Computed values

InSiTe3 [C2/m] by r²SCAN+D3(BJ) => formation energy from the elements -0.30 eV per atom
Mg3BeCd2Se6 [P1, No. 1] by DFT-PBEsol => formation energy from the elements -0.91 eV per atom
Zr3Co2Cu3 [P-62m, No. 189] by MACE-MPA-0 (machine-learned potential) => elastic modulus C44 52.75 GPa, Poisson's ratio (Hill) 0.336, longitudinal wave velocity of the polycrystalline aggregate 5.140 km/s, transverse sound velocity vt of the polycrystalline aggregate 2.553 km/s, Debye temperature from elastic constants 338.7 K
Sr3Bi2 [P-3m1], (11-20) surface, 11.2 Å film by r²SCAN+SOC => calculated band-gap energy 0.36 eV
CsLiHgSe2 [Cmme] by DFT-r2SCAN => unit-cell parameter a 6.399 Å, lattice parameter b 14.95 Å, unit-cell edge length c 6.443 Å
NbNi8, (100) surface slab, about 11 Å thick ({110} on the underlying cubic axes), with Pd for the outermost Ni by HSEsol => electronic density of states near the Fermi level (within about 0.2 eV) 0.272 states/eV per atom, spin polarization near the Fermi level -25.72 %, largest local spin magnetic moment μ_spin 0.816 μ_B
Sc3RuAg2, (110) surface slab, about 9 Å thick (on the ordered crystal's own axes), with Cd for the outermost Ag by DFT (LDA) => calculated band-gap energy 0.00 eV
MgPt2Al [I4/mmm], In substituting for Mg, 1 in 8 by DFT-PBEsol => electronic density of states near the Fermi level (within about 0.4 eV) 0.321 states/eV per atom
BaCuSeF [P4/nmm, No. 129], Cl incorporated on the F sublattice (Cl(F)), 1 in 8 by DFT-r2SCAN => unit-cell parameter a 4.260 Å, unit-cell edge length c 9.266 Å, mean distance between the dopant and its 4 nearest neighbours 2.873 Å, relative change in volume per atom 2.890 %
CaMgSn6 [P4/mmm], Hf substituting for Ca, 1 in 4 by DFT-r2SCAN => ΔE_sub 1.46 eV
TiAl [I4_1/amd, No. 141] by PET-MAD-S 1.6 (machine-learned potential) => formation energy from the elements -0.38 eV per atom [lab value: TiAl (L10 (γ), P4/mmm): formation enthalpy -75.3 kJ/mol (298 K)]
Pd2Te3 [R-3c, No. 167] by DFT-PBEsol => electronic density of states near the Fermi level (within about 0.4 eV) 0.517 states/eV per atom
Y2MnGa3 (10-10) [P6_3/mmc, No. 194], 9.5 Å film by DFT-r2SCAN => electron work function 3.05 eV
BaBiBO4 [C2/m, No. 12] by MACE-MPA-0 (machine-learned potential) => compression modulus 42 GPa
In2PAs (100) [Pmn2_1, No. 31], 6.3 Å film by DFT-r2SCAN => valence band maximum below the vacuum level 5.26 eV
TaWS2Se2 [R3m, No. 160] by r²SCAN+rVV10 => electronic density of states near the Fermi level (within about 0.4 eV) 0.348 states/eV per atom
YFe2GeP [I4mm], As substituting for P, 1 in 5 by r²SCAN+SOC => electronic density of states near the Fermi level (within about 0.4 eV) 0.611 states/eV per atom
RbVSe2 [Fddd, No. 70], neutral missing vanadium atom (Va(V)) (site 1 of 2), 32-atom cell by DFT-PBEsol => mean radial displacement of the defect's first coordination shell (positive outward) 0.082 Å, maximum host-atom displacement Δr_max 0.191 Å
TaNbSn [I4mm], (110) surface, 12.4 Å film by DFT-HSE06 => electron work function 4.33 eV
Cs4Au2Cu2TeSe2S [P1, No. 1] by DFT-r2SCAN => Debye temperature from elastic constants 105.8 K
RuPdAs [F-43m, No. 216] by DFT-PBEsol => elastic modulus C44 62.34 GPa, Poisson's ratio (Hill) 0.329, longitudinal wave velocity of the polycrystalline aggregate 5.513 km/s, transverse sound velocity vt of the polycrystalline aggregate 2.783 km/s, Debye temperature from elastic constants 372.2 K
Ba3MgTa2O9 [P-3m1, No. 164] by DFT-r2SCAN => unit-cell parameter a 5.781 Å, unit-cell edge length c 7.103 Å [lab value: a = 5.782, c = 7.067 Å (trigonal)]
Hf3S2Te4 [P3m1, No. 156], As incorporated on the Te sublattice (As(Te)) (site 1 of 4), 1 in 16 by r²SCAN+D3(BJ) => electronic density of states near the Fermi level (within about 0.4 eV) 0.147 states/eV per atom
Y2NiZnO6 (11-20) [R-3, No. 148], 8.1 Å film by DFT-PBEsol => surface formation energy 1.23 J/m²
Ti5Ga2N3 [R-3m, No. 166], Sn incorporated on the Ti sublattice (Sn(Ti)) (site 3 of 3), 20% Sn by DFT-r2SCAN => unit-cell parameter a 3.022 Å, unit-cell edge length c 51.26 Å, mean distance between the dopant and its 3 nearest neighbours 2.740 Å, relative change in volume per atom 10.74 %
TlCuPSe3 [P2_1/c, No. 14], Mg incorporated on the Tl sublattice (Mg(Tl)), 1 in 8 by DFT-r2SCAN (remark: doubtful: a missing or small moment may come from starting with too little spin, or none) => ΔE_sub 0.88 eV
Pt2AuSn6 [P-31m, No. 162] by SevenNet-l3i5 (machine-learned potential) (remark: without LO-TO splitting) => maximum zone-center phonon frequency (no LO-TO splitting) 157 cm-1
Sr2Au6Zn3 [R-3c, No. 167], neutral missing Sr atom (v(Sr)), 44-atom cell, from the pure elements by DFT-PBEsol => defect formation enthalpy ΔHf 3.50 eV
La2AsSe [I4_1/amd, No. 141] by DFT-HSE06 => electronic density of states near the Fermi level (within about 0.4 eV) 0.324 states/eV per atom
Mo3Al2C [P4132], V substituting for Mo, 1 in 12 by DFT-r2SCAN => electronic density of states near the Fermi level (within about 0.4 eV) 0.610 states/eV per atom
Hf2WAl3 [R-3m, No. 166] by HISS => elastic modulus C33 310.0 GPa, elastic modulus C44 131.7 GPa, Poisson's ratio (Hill) 0.212, longitudinal wave velocity of the polycrystalline aggregate 5.628 km/s, transverse sound velocity vt of the polycrystalline aggregate 3.401 km/s, Debye temperature from elastic constants 432.3 K
Li2TlGaSe4 [I-4, No. 82], neutral missing Ga atom (v(Ga)), 64-atom cell by r²SCAN+D4 => total spin moment ms of the cell 1 μ_B, largest local spin magnetic moment μ_spin 0.192 μ_B